Computed values

r2SCAN+SOC run on Nb₂GaAl₃ (R3̄m), at 3 GPa finished: density of states N(E) averaged over approximately EF ± 0.2 eV = 0.530 states/eV per atom
hybrid DFT (HSE06) run on T′-lanthanum cuprate (I4/mmm) finished: density of states N(E) averaged over approximately EF ± 0.2 eV = 0.085 states/eV per atom
GAM run on Ba₂YZrO₆ (C2/m), +1.2% biaxial strain in the (001) plane finished: density of states N(E) averaged over approximately EF ± 0.2 eV = 0.995 states/eV per atom, E_strain = 2.287 meV atom⁻¹, mean biaxial stress (tension positive) = 2.183 GPa
DFT (r2SCAN) run on Cu₄As (I4/m) finished: density of states N(E) averaged over approximately EF ± 0.2 eV = 0.288 states/eV per atom
SG4 run on Cd₂Pb₂AsP₂Sb (C2) finished: density of states N(E) averaged over approximately EF ± 0.2 eV = 0.063 states/eV per atom
rev-vdW-DF2 run on CdSc₂InN (P4/mmm) finished: density of states N(E) averaged over approximately EF ± 0.2 eV = 0.443 states/eV per atom
DFT (PBEsol) run on aluminum diboride (P6/mmm), +1% uniaxial strain along [0001], other dimensions held finished: density of states N(E) averaged over approximately EF ± 0.2 eV = 0.127 states/eV per atom, E_strain = 1.175 meV atom⁻¹, σ (uniaxial, tension positive) = 3.947 GPa
DFT (LDA) run on Sc₂TiGeC (P4/mmm) finished: density of states N(E) averaged over approximately EF ± 0.2 eV = 0.703 states/eV per atom
DFT (r2SCAN) run on Ti3S2Te4 (P3m1) (remark: doubtful: the average over energy may be far from the value at the Fermi level itself, and can even change the other way) finished: density of states N(E) averaged over approximately EF ± 0.2 eV = 0.396 states/eV per atom
DFT (r2SCAN) run on Heusler YCu2In (Fm-3m) finished: density of states N(E) averaged over approximately EF ± 0.2 eV = 0.330 states/eV per atom, average electron speed at the Fermi level = 6.930 10⁵ m/s
DFT (r2SCAN) run on Ag₂Al (Fm3̄m) finished: density of states N(E) averaged over approximately EF ± 0.2 eV = 0.378 states/eV per atom, average electron speed at the Fermi level = 12.30 10⁵ m/s, Voigt–Reuss–Hill shear modulus = 12.09 GPa, Young's modulus (Voigt–Reuss–Hill average) = 34.56 GPa, elastic stiffness coefficient c11 = 94.67 GPa, elastic stiffness coefficient c12 = 75.37 GPa
DFT (PBEsol) run on CrIr₃ (Pm3̄m), +1.5% biaxial strain in the (110) plane, other dimensions held finished: density of states N(E) averaged over approximately EF ± 0.2 eV = 0.738 states/eV per atom, average electron speed at the Fermi level = 5.493 10⁵ m/s, spin polarisation in the vicinity of the Fermi level = 41.55 %, largest local spin magnetic moment μ_spin = 1.728 μB, E_strain = 15.74 meV atom⁻¹, mean biaxial stress (tension positive) = 11.96 GPa
DFT (r2SCAN) run on Ta2Co (I4/mcm) finished: density of states N(E) averaged over approximately EF ± 0.2 eV = 0.833 states/eV per atom, direction-averaged Drude plasma frequency = 3.700 eV, unscreened plasma energy in the basal plane = 3.769 eV, intraband plasma frequency ωp (E ∥ c) = 3.558 eV, directionally averaged resistivity–mean free path product = 12.23 10⁻¹⁶ Ω m², (ρλ)_ab = 12.01 10⁻¹⁶ Ω m²
vdW-DF-cx run on SrAuP (P6̄m2) finished: density of states N(E) averaged over approximately EF ± 0.2 eV = 0.194 states/eV per atom
DFT (PBEsol) run on VMoSb₄ (Cm) finished: density of states N(E) averaged over approximately EF ± 0.2 eV = 0.572 states/eV per atom, Voigt–Reuss–Hill shear modulus = 68.78 GPa, Young's modulus (Voigt–Reuss–Hill average) = 171.0 GPa, Poisson's ratio νH in the Hill approximation = 0.243, vL (polycrystal) = 4.875 km s⁻¹, polycrystalline transverse sound velocity = 2.840 km s⁻¹
AM05 run on AuCd2Ga (R3m) finished: density of states N(E) averaged over approximately EF ± 0.2 eV = 0.339 states/eV per atom, average electron speed at the Fermi level = 10.58 10⁵ m/s
DFT (LDA) run on Pr₂Cu₂GeSn (P6̄m2) finished: density of states N(E) averaged over approximately EF ± 0.2 eV = 4.415 states/eV per atom, spin polarisation in the vicinity of the Fermi level = 95.82 %, largest local spin magnetic moment μ_spin = 2.012 μB
LAK run on VSn (P2₁3) finished: density of states N(E) averaged over approximately EF ± 0.2 eV = 0.657 states/eV per atom, total energy with respect to the P6/mmm structure = 221.0 meV atom⁻¹
optB88-vdW run on RuNiIr (I4mm) finished: density of states N(E) averaged over approximately EF ± 0.2 eV = 1.383 states/eV per atom, average electron speed at the Fermi level = 3.490 10⁵ m/s
MS-PBEl run on ZrZnIn2 (P4/mmm), at 1.5 GPa finished: density of states N(E) averaged over approximately EF ± 0.2 eV = 0.250 states/eV per atom, average electron speed at the Fermi level = 8.737 10⁵ m/s
optB88-vdW run on NbPt2 (Immm), +3% uniaxial strain along [010] finished: density of states N(E) averaged over approximately EF ± 0.2 eV = 0.574 states/eV per atom, average electron speed at the Fermi level = 6.144 10⁵ m/s, E_strain = 8.482 meV atom⁻¹, σ (uniaxial, tension positive) = 5.798 GPa
DFT (PBEsol) run on MoWGe₂Si₂ (C2/m) finished: density of states N(E) averaged over approximately EF ± 0.2 eV = 0.156 states/eV per atom, Voigt–Reuss–Hill shear modulus = 171.9 GPa, Young's modulus (Voigt–Reuss–Hill average) = 403.2 GPa, direction-averaged Drude plasma frequency = 2.588 eV, directionally averaged resistivity–mean free path product = 43.04 10⁻¹⁶ Ω m², Poisson's ratio νH in the Hill approximation = 0.173
DFT (LDA) run on Sc₂ZrZnCu₂Al₃ (Amm2) finished: density of states N(E) averaged over approximately EF ± 0.2 eV = 0.602 states/eV per atom
mBEEF run on MgScIrCu (F4̄3m) finished: density of states N(E) averaged over approximately EF ± 0.2 eV = 0.513 states/eV per atom, average electron speed at the Fermi level = 5.243 10⁵ m/s